Calculated properties

Compound  Space group  Case  Functional  Result
TmNaS<sub>2</sub>  #166  Zr-on-Tm substitution (ZrTm), doped with 25% zirconium  GGA-PBEsol  mean density of states in a window of roughly ±0.4 eV centred on E<sub>F</sub> 1.113 states/eV per atom; near-E<sub>F</sub> spin polarization -99.10 %; net magnetic moment of the simulation cell (spin only) 5 Bohr magnetons; largest local spin magnetic moment μ<sub>spin</sub> 1.569 Bohr magnetons
Hf<sub>2</sub>TiC<sub>2</sub>N  #156  -  r²SCAN  mean density of states in a window of roughly ±0.4 eV centred on E<sub>F</sub> 0.204 states/eV per atom
Rh<sub>4</sub>AuIr<sub>27</sub>  #65  -  vdW-DF  mean density of states in a window of roughly ±0.4 eV centred on E<sub>F</sub> 1.016 states/eV per atom
α-SnO  -  Y-on-Sn substitution (YSn), site fraction 1/16  HSE06+D3(BJ)  mean density of states in a window of roughly ±0.4 eV centred on E<sub>F</sub> 0.094 states/eV per atom